FeGeTi [P6̄2m]
functional: r²SCAN
density: 6.93 g/cm³
energy above competing phases: -29 meV/atom
cohesive energy: 4.91 eV/atom
states at Fermi level: 0.51 per eV per atom

AgLu₂ [I4/mmm]
functional: r²SCAN
largest atomic moment: 0.19 μB
magnetisation: 0.00 T
size of the spin polarisation at Fermi level: 0.0 %
lead of parallel spins over the best other order: -5 meV per magnetic atom